Simulation summary

monoclinic ZrO2 [P21/c], Li on Zr's site, charge -2, spin 1/2, about C1 symmetry by r2SCAN on HSE06 geometries (remark: this charge is never the stable one) -> net spin on all the Li atoms 0.00 electrons, net spin on all the O atoms 1.04 electrons, net spin on all the Zr atoms -0.04 electrons